| Crystal | Space group | Functional | Remark | Magnetic moment [μ_B/atom] |
|---|---|---|---|---|
| KSr2SmS4 | Cmmm | r²SCAN | 4f moments left out | 0.00 |
| H6 K2 Mn1 Rh1 | Fm-3m, no. 225 | r²SCAN | - | 0.00 |